Simulation summary

| Compound | Symmetry | System | Theory | Remark | Formation enthalpy [eV atom⁻¹] | measured |
|---|---|---|---|---|---|---|
| trigonal WSeTe | P-3m1 | ultrathin sheet, 1 ML | PBE+D3(BJ) | - | -0.16 | - |
| 1T-titanium diselenide | - | - | optB88-vdW | doubtful: it includes the strain energy of another functional's geometry | -1.18 | - |
| trigonal Cu6In3AlGa2O12 | P-31m | - | BLYP | - | -1.34 | - |
| Mo3NiB3 | Cmcm | - | PW91 | doubtful: it includes the strain energy of another functional's geometry | -0.51 | - |
| monoclinic NbMoS2Se2 | Pm | - | r²SCAN+D3(BJ) | - | -1.01 | - |
| trigonal Al6SbP2As3 | P31m | - | PW91 | doubtful: it includes the strain energy of another functional's geometry | -0.50 | - |
| triclinic TaNb3O10 | P1 | - | WC | doubtful: it includes the strain energy of another functional's geometry | -2.90 | - |
| CuPt-ordered InGaSb2 | R3m | - | PW91 | doubtful: it includes the strain energy of another functional's geometry | -0.14 | - |
| monoclinic K2Na3Ag3Se4 | Cm | - | SevenNet-0 (machine-learned potential) | - | -0.77 | - |
| monoclinic MoReS4 | C2/m | - | PET-OMAD-S (machine-learned potential) | doubtful: it includes the strain energy of another functional's geometry | -0.69 | - |
| cubic ruthenium ditelluride | Pa-3 | - | GGA-PBEsol | - | -0.36 | formation enthalpy = -179 kJ/mol, or -0.618 eV/atom (pyrite type, 298 K) |
| perovskite magnesium metagermanate | - | - | PBEsol+D3(BJ) | doubtful: it includes the strain energy of another functional's geometry | -2.18 | MgGeO3 (phase not stated): formation enthalpy = -1208.3 kJ/mol (298 K) |
| orthorhombic Al2B4PN5 | C222 | - | r2SCAN meta-GGA | - | -0.87 | - |
| HfZrSi2O8 | I-4 | - | revPBE | doubtful: it includes the strain energy of another functional's geometry | -2.91 | - |
| monoclinic Mg2Cd2Te3Se | C2 | - | PBE+D3 | - | -0.73 | - |
| polar orthorhombic hafnium oxide | Pca21 | - | GGA-PBEsol | doubtful | -3.55 | HfO2 (phase not stated): formation enthalpy = -1113.7 kJ/mol |